Simulation summary

Within HISS, Na at the Hf position in monoclinic hafnium oxide in P21/c (N↑ − N↓ equivalent to 1 μB at q = 0 and 0 μB at q = -1, higher-lying local minimum at q = 0) (remark: such values missed their lab check) is found to have a luminescence band width at 0 K for capture of an electron by the defect with charge 0 of 0.58 eV.